DFT results

AuYTe₂ [R-3m]
functional: EV93
hole mass (harmonic mean over directions): 0.348 m_e

Cd₃Mg₂Se₃Te₂ [R3m]
functional: mTASK
hole mass (harmonic mean over directions): 0.417 m_e